First-principles data

r2SCAN gives interstitial Co in amorphous Y₂Si₂O₇ (q = 0 e, averaged over the simulation cells) (remark: not checked against measurements; a learned potential made the glass) an activation barrier for moving 10 Å from the ground-state site of 1.76 eV.

PBEsol on r2SCAN geometries predicts that an extra La atom in densified amorphous SiO2 (charge +1, mean over cells) (remark: not checked against measurements; the glass is a bond-switching model) has an activation barrier for moving 10 Å from the ground-state site of 2.79 eV.

DD-PBE0 on r2SCAN geometries gives an added Ti atom in a-SiCN:H (H content 39 at.%) (q = +1 e, averaged over the simulation cells) (remark: not checked against measurements; the glass is a bond-switching model; an electronic state is unsure; a lower path may be missing; a saddle is unconfirmed) an activation barrier for moving 10 Å from the ground-state site of 3.55 eV.

DD-PBE0 on r2SCAN geometries gives interstitial Ta in amorphous InGaZnO₄ (q = +5 e, averaged over the simulation cells) (remark: not checked against measurements; a learned potential made the glass; a saddle is unconfirmed; a lower path may be missing) an activation barrier for moving 10 Å from the ground-state site of 5.98 eV.